Calculated properties

- CNbSe<sub>2</sub>Ta, ultrathin sheet: r2SCAN+D3(BJ) a 3.321 angstrom, average nearest-neighbor distance ⟨d<sub>NN</sub>⟩ 2.387 angstrom, distance between the outermost atomic planes 5.870 angstrom
- MnS<sub>2</sub> (P-3m1): r2SCAN+rVV10 a 3.359 angstrom, c-axis length 5.607 angstrom, D<sub>calc</sub> 3.608 g/cm^3, average nearest-neighbor distance ⟨d<sub>NN</sub>⟩ 2.338 angstrom, avg. distance from S to its 3 NNs 2.338 angstrom; vs measured: MnS2 (hauerite, Pa-3): density = 3.46 g/cm³ (specific gravity)